According to DFT (PBEsol), trigonal K2GeF6 (+1.5% axial strain in the [0001] direction) has an effective mass of electrons of 0.67 m₀.
At the PBEsol+D3(BJ) level, ordered Ga0.25Al0.75N in P-4m2, No. 115 (under biaxial strain of -3.6% in the (110) plane) shows an effective mass of electrons of 0.37 m₀.
At the DFT (PBEsol) level, ScInSi2O7 in C2/c, No. 15 shows an effective mass of electrons of 0.46 m₀.
At the WC level, Sn2WSiO8 in R3m, No. 160 (at p = 1 GPa) shows an effective mass of electrons of 0.57 m₀.
According to DFT (PBEsol), Li2TaNbO6 in C2 has an effective mass of electrons of 1.65 m₀.
According to DFT-LDA, ordered Al0.5In0.5N in Cm, No. 8 (+1.5% biaxial (001) strain at constant perpendicular cell length) has an effective mass of electrons of 0.16 m₀.
At the PBEsol+D3 level, LiBeBi in P63/mmc, No. 194 shows an effective mass of electrons of 0.28 m₀.
At the PBE+D3(BJ) level, GaAlB2N4 in P-6m2, No. 187 (at p = 1 GPa) shows an effective mass of electrons of 0.69 m₀.
According to DFT (PBE), La2CdS4 in Fd-3m, No. 227 has an effective mass of electrons of 0.25 m₀.
According to DFT (PBEsol), Na2NbBiO6 in R-3, No. 148 has an effective mass of electrons of 0.50 m₀.
According to LAK, LaBi2FeO6 in R3, No. 146 (remark: doubtful) has an effective mass of electrons of 4.19 m₀.
According to DFT (PBE), TlAlSiO4 in P63, No. 173 (remark: doubtful) has an effective mass of electrons of 0.76 m₀.
At the DFT-LDA level, fluorite ZrO2 shows an effective mass of electrons of 0.71 m₀.
According to DFT (PBEsol), MgCdZnTe3 in P3m1 (-0.5% biaxial strain in the (0001) plane) has an effective mass of electrons of 0.09 m₀.
At the DFT (PBEsol) level, Pb2GaVO6 in Pmm2, No. 25 (remark: doubtful) shows an effective mass of electrons of 1.61 m₀.
According to DFT (PBEsol), ordered GaP0.5As0.5 in Cm, No. 8 has an effective mass of electrons of 0.07 m₀.